Calculated properties

When the Nb10Ge7 (2-1-11) surface (P-31m) is calculated with r2SCAN, the surface formation energy is 1.96 J/m².

When Zn3Te2Se (Imm2) is calculated with r2SCAN, the ΔH_f is -0.65 eV atom⁻¹.

We ran PBEsol on the MoN (20-21) surface (P63/mmc) and found that its surface formation energy is 2.31 J/m².

We ran r²SCAN+rVV10 on CuGeAsSe (Pca21) and found that its V/N is 21.4 Å^3/atom.

When LaMg2PN4 (I-42m) is calculated with PBEsol, at the ground state's structure, the estimated energy separation from the Ce³⁺ 5d state to the conduction band minimum is 0.40 eV.

We ran r2SCAN on LiNi4O5 (C2/m) and found that its maximum local moment m_max is 1.58 Bohr magnetons, its spontaneous magnetization is 0.00 T, its magnitude of the spin polarization at the Fermi level is 0.00 % and its E(lowest non-FM order) − E(FM) is -49 meV per magnetic atom.

We ran r²SCAN, against HSE06's band edges on the Pd_i defect in Cd3ZnTe4 (I-42m) and found that its donor ionisation energy (E_C − E_D) is 1.27 eV and its deepest defect energy level (above the VBM or below the CBM, whichever is closer) is 0.38 eV.

When the ScPt2B (10-11) surface (P6222) is calculated with r2SCAN, the work function φ is 3.61 eV.

When the (0001) surface of HfSnNb2(PO4)6 (R3) is calculated with r2SCAN, the surface formation energy is 0.83 J/m².

We ran r2SCAN on UPtAl (P-62m) and found that its V/N is 19.9 Å^3/atom.

We ran r2SCAN on ScGaO3 (P63cm) and found that its surface oxygen vacancy formation energy is 3.94 eV.

When NaNd4Se5 (I4/m) is calculated with r2SCAN (remark: 4f moments left out), the net spin moment is 0.00 μB/atom.

We ran r2SCAN on the Y2ZnS4 thiospinel (310) surface and found that its surface formation energy is 0.70 J/m².

When Cs2(OH)Cl (P21/m) is calculated with r²SCAN+rVV10, the G is 6 GPa and the Young's modulus is 15 GPa.

When Ba2CuAlF9 (P21) is calculated with r²SCAN+U, the D_calc is 4.90 g/cm³ and the energy above the lowest-energy combination of other phases is 16 meV atom⁻¹.

We ran r²SCANh on Sr7Mg16CdP16 (Cm) and found that its V/N is 22.9 Å^3/atom.